Simulation summary

1. příbramite (CuSbSe2) (Pnma): r2SCAN+rVV10 density 6.06 g/cm³, energy above competing phases -8 meV/atom, cohesive energy 3.33 eV/atom
2. Zr₂₇Ti₉BN₃₅ (Cm), no spin: r2SCAN density 6.81 g/cm³, cohesive energy 7.00 eV/atom, states at Fermi level 0.316 per eV per atom
3. Ni₈Ga (I4/mmm): r2SCAN density 9.26 g/cm³, energy above competing phases 25 meV/atom, cohesive energy 4.55 eV/atom, states at Fermi level 0.91 per eV per atom
4. Na₂Sn₂Se₃ (I2₁3): r2SCAN+rVV10 density 4.68 g/cm³, energy above competing phases 40 meV/atom, cohesive energy 3.25 eV/atom
5. K₂S₃ (Cmc2₁): r2SCAN+rVV10 density 2.20 g/cm³, energy above competing phases -35 meV/atom, cohesive energy 3.19 eV/atom [experimental value: density 2.102 g/cm³]
6. NpPu6O12 (R-3): r2SCAN density 10.92 g/cm³, energy above competing phases -9 meV/atom, cohesive energy 6.59 eV/atom, states at Fermi level 1.11 per eV per atom
7. Cu3NbTe2S2 (Cmm2): r2SCAN density 5.33 g/cm³, energy above competing phases 15 meV/atom, cohesive energy 4.11 eV/atom
8. Ba24RuMo7O48 (P-1): r2SCAN density 6.22 g/cm³, energy above competing phases 1 meV/atom, cohesive energy 5.64 eV/atom
9. Nd₃Dy (P6₃/mmc): r2SCAN+rVV10 density 7.15 g/cm³, states at Fermi level 1.25 per eV per atom
10. Ruddlesden-Popper Ba₂ZrO₄ (I4/mmm): r2SCAN density 6.02 g/cm³, energy above competing phases -9 meV/atom, cohesive energy 6.40 eV/atom
11. LuAuO₂ (R-3m): r2SCAN density 10.74 g/cm³, energy above competing phases 58 meV/atom, cohesive energy 5.78 eV/atom
12. Hf3Nb3N (Fd-3m): r2SCAN density 11.28 g/cm³, energy above competing phases 78 meV/atom, cohesive energy 6.69 eV/atom, states at Fermi level 0.97 per eV per atom